First-principles data

Calculations on monoclinic NiPS (P2₁/c) with r²SCAN yield a mean Bader basin volume (Ni) of 10.8 Å³, a mean Bader basin volume (P) of 16.9 Å³ and a mean Bader basin volume (S) of 19.7 Å³.